At the HSE06 level, W2O2Cl3F3 in Pm (remark: doubtful: it includes the strain energy of another functional's geometry) shows a formation energy referenced to the Cmcm phases of WOF3 and WOCl3 of -70.94 meV atom⁻¹.
At the HSE06 level, W2O2ClF5 in C2/m (remark: doubtful: it includes the strain energy of another functional's geometry) shows a formation energy referenced to the Cmcm phases of WOF3 and WOCl3 of 48.78 meV atom⁻¹.